{"compound": "WMoS3Te", "space_group": "P3m1, #156", "system": "N substituting for S (N_S) (site 3 of 3), 1 out of 12", "method": "PBE+D3(BJ)", "substitution energy [eV]": 1.72}
{"compound": "Ga2ScAlO6", "space_group": "R3", "method": "MACE-MPA-0 (machine-learned potential)", "heat of formation [eV/atom]": -2.68}
{"compound": "yttrium monoaluminate", "space_group": "R3, #146", "method": "DFT-PBE", "unit-cell edge length a [Å]": 5.198, "c lattice constant [Å]": 15.80}
{"compound": "TiTa2Si6", "space_group": "C222", "system": "(001) surface, 6.6 Å film", "method": "DFT-PBE", "mean nearest-neighbor separation [Å]": 2.584, "separation of the film's two opposite outermost atomic planes [Å]": 4.473, "smallest interatomic separation [Å]": 2.554}
{"compound": "YSc5N6", "space_group": "Cmmm", "system": "(010) surface, 20.4 Å film", "method": "DFT-r2SCAN", "surface energy σ [J m-2]": 1.51}
{"compound": "TaNbO5", "space_group": "Pm, #6", "system": "neutral vacancy on the Nb sublattice (V_Nb), supercell of 28 atoms", "method": "DFT-PBE", "remark": "doubtful: the moment doesn't fit the electron count, so bands are partly filled on this k-mesh", "total magnetization of the cell [μB]": 0.616, "maximum atom-resolved spin moment [μB]": 0.409}
{"compound": "Co4NiSi10", "space_group": "R-3m, #166", "system": "Sn substituting for Si (Sn_Si) (site 5 of 5), 10% Sn-doped", "method": "PW91", "density of electronic states g(E) within roughly 0.4 eV on either side of the Fermi level [states/eV per atom]": 0.302}
{"compound": "c-boron monoarsenide", "method": "DFT-r2SCAN", "heat of formation [eV/atom]": -0.11}
{"compound": "TiSiC2", "space_group": "P3m1, #156", "system": "N substituting for C (N_C) (site 3 of 6), 16.7% N-doped", "method": "SCAN", "remark": "doubtful", "total magnetization of the cell [μB]": 0.202, "maximum atom-resolved spin moment [μB]": 0.126}
{"compound": "GaAl2P3", "space_group": "Imm2, #44", "system": "(0 1 0) slab, film 11.6 angstroms in thickness", "method": "HSE06@PBE", "calculated smallest direct gap [eV]": 2.517}
{"compound": "platinum disulphide", "space_group": "P-3m1, #164", "system": "sheet, number of layers: 4", "method": "PBE+D3(BJ)", "E_vac − E_VBM [eV]": 5.31}
{"compound": "NiPdGe2", "space_group": "Pmn21, #31", "system": "(1 0 0) slab, film 8.8 angstroms in thickness", "method": "PET-OMat-S (machine-learned potential)", "surface energy σ [J m-2]": 1.10}